First-principles data

TiP-type HfAs [P63/mmc] | r2SCAN | magnetic moment: 0.00 Bohr magnetons per atom
TiGe2O6 [P42/mnm] | r2SCAN | magnetic moment: 0.00 Bohr magnetons per atom
ScMn [No. 123] | r2SCAN (remark: the magnetic order is undecided) | magnetic moment: 0.00 Bohr magnetons per atom
Tm3Ag3Sb4 [No. 220] | r2SCAN+rVV10 (remark: 4f moments left out) | magnetic moment: 0.00 Bohr magnetons per atom
calcium metavanadate [No. 139] | HSE06 | magnetic moment: 0.00 Bohr magnetons per atom
Ti5SiSb2 [I4/mcm] | r2SCAN | magnetic moment: 0.00 Bohr magnetons per atom
rhombohedral neodymium aluminum oxide | r2SCAN (remark: 4f moments left out) | magnetic moment: 0.00 Bohr magnetons per atom
In2SnS [No. 122] | HSE06 | magnetic moment: 0.00 Bohr magnetons per atom
beta-magnesium molybdate | r2SCAN | magnetic moment: 0.00 Bohr magnetons per atom
Na4In3AlTe8 [Cc] | r2SCAN+rVV10 | magnetic moment: 0.00 Bohr magnetons per atom
HfTaCP [No. 186] | r2SCAN | magnetic moment: 0.00 Bohr magnetons per atom
chalcopyrite zinc silicon diarsenide | r2SCAN+rVV10 | magnetic moment: 0.00 Bohr magnetons per atom
K2AgVSe4 [No. 70] | r2SCAN+rVV10 | magnetic moment: 0.00 Bohr magnetons per atom
V2GeSi3 [No. 99] | r2SCAN | magnetic moment: 0.00 Bohr magnetons per atom
GeSi2N4 [P21/m] | r2SCAN | magnetic moment: 0.00 Bohr magnetons per atom
HfN [P63/mmc] | r2SCAN | magnetic moment: 0.00 Bohr magnetons per atom
SiS2F12 [Pnnm] | HSE06+D3 | magnetic moment: 0.00 Bohr magnetons per atom
Ge2Te3 [No. 166] | r2SCAN+rVV10 | magnetic moment: 0.00 Bohr magnetons per atom
Ti7Ta4O24 [No. 47] | r2SCANh | magnetic moment: 0.00 Bohr magnetons per atom
lanthanum stannate [No. 227] | HSE06 | magnetic moment: 0.00 Bohr magnetons per atom
Cs2Au3Zn3 [No. 166] | r2SCAN | magnetic moment: 0.00 Bohr magnetons per atom
LuScPd4Ag4 [Amm2] | PBEsol | magnetic moment: 0.00 Bohr magnetons per atom
GeC3F [No. 164] | r2SCAN | magnetic moment: 0.00 Bohr magnetons per atom
zinc tantalate [No. 147] | HSE06 | magnetic moment: 0.00 Bohr magnetons per atom
HgCdAs2P2 [No. 5] | r2SCAN+rVV10 | magnetic moment: 0.00 Bohr magnetons per atom
indium mononitride [No. 205] | r2SCAN | magnetic moment: 0.00 Bohr magnetons per atom
Cu2ZnGaTe4 [No. 121] | r2SCAN+rVV10 | magnetic moment: 0.00 Bohr magnetons per atom
Sc2Zr3Sb3 [No. 193] | r2SCAN (remark: the magnetic order is undecided) | magnetic moment: 0.00 Bohr magnetons per atom
DyGaSn [No. 63] | r2SCAN (remark: 4f moments left out) | magnetic moment: 0.00 Bohr magnetons per atom
AlGe2Si2As [No. 156] | r2SCAN | magnetic moment: 0.00 Bohr magnetons per atom
MgAl2Se4 [No. 166] | r2SCAN+rVV10 | magnetic moment: 0.00 Bohr magnetons per atom
Cu3Ge15O26 [No. 1] | r2SCAN | magnetic moment: 0.00 Bohr magnetons per atom